First-principles data

orthorhombic Ba4 Ir2 O10 Zn1 [No. 36] / r²SCAN / E(VB) − E(VB−1) in the spin channel of the valence-band maximum 0.00 eV
monoclinic C6H6CuN2O4 [No. 15] / r²SCAN+rVV10 / E(VB) − E(VB−1) in the spin channel of the valence-band maximum 0.00 eV
CmTlPo2 [R-3m] / r²SCAN+rVV10 / E(VB) − E(VB−1) in the spin channel of the valence-band maximum 0.61 eV
rhombohedral Ba1 C2 Ni1 O6 [No. 166] / r²SCAN+U / E(VB) − E(VB−1) in the spin channel of the valence-band maximum 0.13 eV
K5FeO4 [Pbca] / r²SCAN+U / E(VB) − E(VB−1) in the spin channel of the valence-band maximum 0.00 eV
rhombohedral Cs1 O8 Ru1 S2 [No. 148] / r²SCAN / E(VB) − E(VB−1) in the spin channel of the valence-band maximum 0.01 eV
monoclinic Na3 S6 V2 Zr1 [No. 12] / r²SCAN / E(VB) − E(VB−1) in the spin channel of the valence-band maximum 0.04 eV
monoclinic F5 Ni1 Ru1 [No. 15] / r²SCAN+U / E(VB) − E(VB−1) in the spin channel of the valence-band maximum 0.27 eV
monoclinic Ba3 Mo2 O8 [No. 5] / r²SCAN+U / E(VB) − E(VB−1) in the spin channel of the valence-band maximum 0.00 eV
Li2La3AmSb2O12 [P1] / r²SCAN / E(VB) − E(VB−1) in the spin channel of the valence-band maximum 0.04 eV / ΔE to VB top of opposite spin 1.74 eV
trigonal Ba6 Cl2 O12 Pt1 Ru2 [No. 164] / r²SCAN / E(VB) − E(VB−1) in the spin channel of the valence-band maximum 0.01 eV
monoclinic Ir2 O12 Sm5 [No. 12] / r²SCAN / E(VB) − E(VB−1) in the spin channel of the valence-band maximum 0.39 eV
monoclinic Mg2 Np1 Rb3 Se6 [No. 12] / r²SCAN+rVV10 / E(VB) − E(VB−1) in the spin channel of the valence-band maximum 0.06 eV
trigonal O9 Sr3 Tc2 Zn1 [No. 164] / r²SCAN / E(VB) − E(VB−1) in the spin channel of the valence-band maximum 0.01 eV
orthorhombic O4 Ta1 V1 [No. 65] / r²SCAN+U / E(VB) − E(VB−1) in the spin channel of the valence-band maximum 0.26 eV
triclinic C6H6ClCuNO3 [No. 2] / r²SCAN+rVV10 / E(VB) − E(VB−1) in the spin channel of the valence-band maximum 0.21 eV
MgIn6WO12 [P-1] / r²SCAN+U / E(VB) − E(VB−1) in the spin channel of the valence-band maximum 0.06 eV
Cs3Ag2O4 [Cmcm] / r²SCAN / E(VB) − E(VB−1) in the spin channel of the valence-band maximum 0.69 eV
rhombohedral Ba2 Co2 O6 Pa1 [No. 166] / r²SCAN+U / E(VB) − E(VB−1) in the spin channel of the valence-band maximum 0.02 eV
triclinic Ag1 O5 P1 Pd1 [No. 2] / r²SCAN / E(VB) − E(VB−1) in the spin channel of the valence-band maximum 0.01 eV
SrAuF4 [I4/mcm] / r²SCAN / E(VB) − E(VB−1) in the spin channel of the valence-band maximum 0.00 eV
triclinic Ag1 F8 Ge1 H2 [No. 2] / r²SCAN+rVV10 / E(VB) − E(VB−1) in the spin channel of the valence-band maximum 0.18 eV
rhombohedral Ho7 I12 Pt1 [No. 148] / r²SCAN+rVV10 / E(VB) − E(VB−1) in the spin channel of the valence-band maximum 0.30 eV
trigonal Ir1 O6 Pt1 Zn1 [No. 163] / r²SCAN / E(VB) − E(VB−1) in the spin channel of the valence-band maximum 0.00 eV
Rb2NpO2Cl4 [C2/m] / r²SCAN+rVV10 / E(VB) − E(VB−1) in the spin channel of the valence-band maximum 0.70 eV / ΔE to VB top of opposite spin 0.64 eV
monoclinic O3 V1 [No. 12] / r²SCAN+rVV10 / E(VB) − E(VB−1) in the spin channel of the valence-band maximum 0.04 eV
CeMoO4Br [Pc] / r²SCAN+U / E(VB) − E(VB−1) in the spin channel of the valence-band maximum 0.00 eV / ΔE to VB top of opposite spin 0.82 eV
Mo2(PO4)3 [P-1] / r²SCAN+U / E(VB) − E(VB−1) in the spin channel of the valence-band maximum 0.00 eV
orthorhombic Cu1 O4 Y2 [No. 64] / r²SCAN / E(VB) − E(VB−1) in the spin channel of the valence-band maximum 0.57 eV
Ba5Ir2O10 [C2221] / r²SCAN / E(VB) − E(VB−1) in the spin channel of the valence-band maximum 0.00 eV
antipovite (Cu5O2(PO4)2) / r²SCAN / E(VB) − E(VB−1) in the spin channel of the valence-band maximum 0.02 eV
trigonal Fe1 Ir1 La1 O6 [No. 149] / r²SCAN+U / E(VB) − E(VB−1) in the spin channel of the valence-band maximum 0.00 eV